First-principles data

r2SCAN+U run on K2Co2PdO6 [C2/m, #12] finished: electron effective mass = 3.10 m0
r2SCAN+rVV10 run on TlYIn2Br6 [R3, #146] finished: electron effective mass = 1.30 m0
DFT (r2SCAN) run on ScP2O7 [P2_1, #4] finished: electron effective mass = 10.00 m0
DFT (r2SCAN) run on CuInHfSeS2 [Cmcm, #63] finished: electron effective mass = 0.56 m0
DFT (r2SCAN) run on LaBO3 [Ama2] finished: electron effective mass = 1.30 m0
r2SCAN+rVV10 run on SrPb2O2Te [P21/m] finished: electron effective mass = 0.52 m0
r2SCAN+U run on VO(H2PO4)2 [P4/ncc, #130] finished: electron effective mass = 4.20 m0
r2SCAN+rVV10 run on Na2SmBiSe4 [P2/m, #10] finished: electron effective mass = 0.31 m0